Calculated properties

| Formula | Space group | System | Method | Result | experiment |
|---|---|---|---|---|---|
| Li$_3$PbBi$_3$ZnCl$_{16}$ | No. 3 | - | r2SCAN+rVV10 | volume 23.9 Å^3/atom | - |
| HgCdI4 | I-4 | - | DFT-r2SCAN | theoretical density 5.23 g/cm³; energy above the lowest-energy combination of other phases 4 meV atom⁻¹; E$_{coh}$ 1.63 eV per atom | - |
| GaGeP | No. 31 | temperature: 300 | Boltzmann equation in PET-MAD, on a structure that the potential relaxed and DFT didn't | isotropic average of the lattice thermal conductivity κ$_l$ at 300 K from MLP-based BTE calculations 36.91 W m-1 K-1; BTE-calculated κ$_{latt}$ in the direction of easiest heat flow at 300 K (ML interatomic potential) 44.13 W m-1 K-1; phonon thermal conductivity κ$_{ph}$ in the direction where it is lowest, from the Boltzmann equation with an ML potential at 300 K 30.08 W m-1 K-1; max/min LTC anisotropy at 300 K (MLIP-BTE) 1.47; direction-averaged LTC in the isotopically pure limit at 300 K (MLP-based phonon BTE) 39.71 W m-1 K-1; mean relative phonon linewidth at 300 K (BTE, machine-learning potential) 0.60 % | - |
| KBa2CrNbReO9 | P3m1 | - | DFT-r2SCAN | formation enthalpy -2.64 eV per atom | - |
| Mg$_2$Zn | No. 58 | - | r2SCAN, from the optical spectrum | plasma frequency of the Drude term 6.64 eV | - |
| AgMn$_4$O$_8$ | No. 8 | temperature: 300 | DFT-HSE06 | four-phonon scattering rate normalized to the total rate for heat-carrying phonons at 300 K (BTE at the HSE06 level) 13.0 %; MFP below which phonons contribute 50% of κ$_{lat}$ at 300 K (HSE06, BTE) 19.9 nm | - |
| HfZrSi2 | Amm2 | (110) surface | DFT-r2SCAN | E$_{surf}$ 1.62 J/m² | - |
| Re$_6$IrB$_3$ | No. 186 | - | DFT-r2SCAN | shear modulus G 141 GPa; Young's modulus 377 GPa | - |
| VMnFeSi | No. 216 | - | DFT-HSE06 | computed E$_g$^dir 1.11 eV | - |
| B$_3$AsSe$_2$ | No. 186 | - | r2SCAN+rVV10 | total magnetic moment per atom 0.00 μB per atom | - |
| Mn$_6$TeO$_{12}$ | No. 148 | - | DFT-HSE06 | computed E$_g$^dir 3.21 eV | - |
| MgO (magnesia) | No. 194 | - | DFT-HSE06 | computed E$_g$^dir 6.23 eV | MgO (rock-salt, Fm-3m): band gap = 7.8 eV (approximate) |